Computed values

## Re_i in amorphous Ta$_{50}$N$_{32}$O$_{18}$, relaxed from the largest voids, mean over sites
PBEsol on r²SCAN geometries results
remark: the same calculation in r2SCAN missed its lab check; a learned potential made the glass; the glass settled further at some sites; single hops understate the barrier to diffusion
minimum migration energy for one hop: 1.37 eV
solution energy at the transition state of the lowest-barrier hop (bulk Re reference): 2.94 eV